First-principles data

GGA-PBEsol predicts that the (100) surface of MgNi2P2 (space group I4/mmm) (9.6 Å film) has a WF of 4.52 eV.